DFT results

the reaction [Co(H2O2)(O2)(H2O)4]⁺(aq) ⇌ [Co(HO2)(O2)(H2O)4](aq) + H⁺(aq) (ligand, in any protonation state: peroxide) was studied in ωB97M-V/C-PCM//B3LYP-D4 with no outer waters and a literature proton hydration energy (remark: the same calculation in ωB97M-V/SMD missed its lab check; a ligand is largely a radical, so the oxidation state is only formal), where its acid ionization constant (pK_a) at 25 °C equals 3.1.

the gas-phase dissociative ionization e⁻ + Li(MeCp) → Li⁺ + MeCp + 2 e⁻ was studied in r²SCAN-D4//ωB97X-D3(BJ) (remark: not checked against measurements), where its E_th (thermochemical, 0 K) equals 8.67 eV.

acac(ads) + NH3(ads) → Hacac(ads) + NH2(ads) on Ru(10-11) (Hacac: acetylacetone (enol), acac: acetylacetonate) was studied in optB88-vdW//rev-vdW-DF2 (remark: the same calculation in rev-vdW-DF2 missed its lab check), where its activation barrier with respect to the separately adsorbed reactants equals 1.10 eV.

cleavage by OH⁻ in water of the Si–N bond of a corner Si(NH2)-NH unit in the silicon nitride cage cluster Si4(NH)6 with its remaining corners capped by H (3 added explicit waters, c(etchant) = 1 mol/L, along the associative path) was studied in r²SCAN-D4/SMD//B3LYP-D4 (remark: this method missed its lab check; ωB97M-V's Si-N barriers are far below those from measured etch rates), where its effective activation Gibbs energy at 25 °C (maximum rise above the lowest preceding minimum, reactants included) equals 48.4 kJ/mol and its log10 k (Eyring, per bond, k in s⁻¹, 25 °C, 1 M etchant) equals 4.3.

Within optB88-vdW//rev-vdW-DF2, CH3CHC(ads) → CH2CHC(ads) + H(ads) on Si-terminated TaSi2(10-12) (remark: the same calculation in rev-vdW-DF2 missed its lab check) is found to have an activation energy (E_a) relative to the adsorbed reactant state of 0.96 eV.

NiBi2 (space group C2/m) (r2SCAN-relaxed structure, b < c < a) was studied in r²SCAN with spin–orbit coupling + Boltzmann transport with a constant relaxation time (remark: the same calculation in r2SCAN missed its lab check on Hall coefficients for a constant mean free path; the mean Hall coefficient's sign depends on the scattering that is assumed), where its directional mean of the ordinary Hall coefficient for ω_cτ ≪ 1 at 295 K (R_H < 0 for electrons) equals -2.53 ×10⁻¹⁰ m³/C.

A vacant silicon site (Va_Si) in ScSi (space group Cmcm) was studied in PBEsol + dilute-defect thermodynamics (remark: not checked against measurements; it's magnetic in only some functionals), where its E_f,eff (low T, stoichiometric composition) equals 2.26 eV.

Ti on Si's site next to a vacancy of N in beta-Si3N4 (space group P63/m) (charge -2, spin 1/2, on the N site with 3 Si at a mean 1.74 Å, about Cs symmetry, nucleus: Si with 4 N at 1.68 to 1.75 Å, 3.29 Å from the atom with the most spin) was studied in r²SCAN on HSE06 geometries (remark: the isotropic part lacks core polarization), where its ²⁹Si isotropic hyperfine coupling constant equals -30.9 MHz and its axial component b of the ²⁹Si hyperfine tensor (A∥ = a + 2b) equals -1.65 MHz.